Simulation summary

* intermetallic V3Mo2 (R-3m), at 6 GPa: r2SCAN frequency of the lowest Γ-point optical mode (negative values denote imaginary frequencies) 213.5 cm-1
* ordered Ga0.6Al0.4As0.4Sb0.6 (R3m): PBEsol frequency of the lowest Γ-point optical mode (negative values denote imaginary frequencies) 34.26 cm-1
* BaCaGa (P4/nmm): HSE06 frequency of the lowest Γ-point optical mode (negative values denote imaginary frequencies) 34.42 cm-1
* WNbS2Te2 (P-6m2), on the lattice of TiWS2Te2: rVV10 frequency of the lowest Γ-point optical mode (negative values denote imaginary frequencies) 27.90 cm-1
* MoHfS2Te2 (P3m1): rVV10 frequency of the lowest Γ-point optical mode (negative values denote imaginary frequencies) 20.11 cm-1
* calcium cadmium zinc sulfide (CaCd2ZnS4) (R3m): LDA frequency of the lowest Γ-point optical mode (negative values denote imaginary frequencies) 17.98 cm-1
* Ti4PAsBiSb (P2/m), +1.5% biaxial strain in the (001) plane: MACE-MPA-0 (machine-learned potential) frequency of the lowest Γ-point optical mode (negative values denote imaginary frequencies) 58.40 cm-1
* intermetallic HfZr2Pd (P4/mmm): PBEsol frequency of the lowest Γ-point optical mode (negative values denote imaginary frequencies) 91.71 cm-1
* Sc2Mn2Ni3Ru (Fmmm): r2SCAN frequency of the lowest Γ-point optical mode (negative values denote imaginary frequencies) 83.01 cm-1
* beryllium sulfide (BeS) (P42/mnm), +4.5% biaxial strain in the (001) plane: r2SCAN frequency of the lowest Γ-point optical mode (negative values denote imaginary frequencies) 97.44 cm-1, directionally averaged lattice thermal conductivity κ_L at room temperature 39.12 W m-1 K-1, in-plane (⊥ c) lattice thermal conductivity at room temperature 30.26 W m-1 K-1, lattice contribution to the c-axis thermal conductivity at room temperature 56.84 W m-1 K-1, isotropic average of the lattice thermal conductivity tensor at room temperature in the absence of isotopic disorder 40.28 W m-1 K-1
* BaPt3 (R-3m), -1.5% uniaxial strain along [11-20]: MACE-MPA-0 (machine-learned potential) frequency of the lowest Γ-point optical mode (negative values denote imaginary frequencies) 30.68 cm-1
* ordered Hf0.5Zr0.5STe (Cm): rVV10 frequency of the lowest Γ-point optical mode (negative values denote imaginary frequencies) 59.59 cm-1